DFT results

[MACE-MPA-0 (machine-learned potential)] ordered AlAs₀.₅Sb₀.₅ [P-4m2, #115], S at the As position (SAs), 1/8 substitution: substitution energy = -0.3 eV
[DFT (PBEsol)] SnGeSSe3, sheet (remark: doubtful): E_vac − E_CBM = 5.5 eV
[DFT (PBEsol)] Sn₂Si₅Ge₇ [Cm, #8], Ga at the Si position (GaSi) (site 3 of 5), 1/15 substitution (remark: doubtful): substitution energy = -0.3 eV
[rev-vdW-DF2] GeBi₂Sb₂Te₇ [P3m1, #156]: enthalpy of formation = -0.2 eV/atom
[r2SCAN meta-GGA] scandium copper gallium oxide (ScCu₂GaO₄) [P-3m1, #164], Cd at the Ga position (CdGa), 1/4 substitution: net magnetic moment of the simulation cell (spin only) = 1 μ_B, largest atomic spin magnetic moment = 0.116 μ_B
[DFT (PBE)] tetragonal scheelite bismuth vanadate(001), t_film = 5.8 Å: ionization energy = 7.3 eV
[MACE-MPA-0 (machine-learned potential)] Ag [Fm-3m], (001) surface, 8.1 Å film: γ_surf = 0.8 J/m^2; vs experiment: Ag (Fm-3m): mean surface energy 1.14 J/m² (crystal-vapour)
[DFT (PBEsol)] tantalum carbide(10-10) [P6₃mc, #186], t_film = 8.8 Å: γ_surf = 2.2 J/m^2; vs experiment: TaC (phase not stated): mean surface energy 1.29 J/m² (1373 K)